DFT results

* Ag grain boundary diffusion along the Σ9 (221)[1-10] symmetric tilt boundary in fcc Rh: GGA-PBEsol (remark: the same calculation in r2SCAN missed its lab check) E_segr vs the solute in its ground-state site in bulk Rh (<0 = bound) -0.33 eV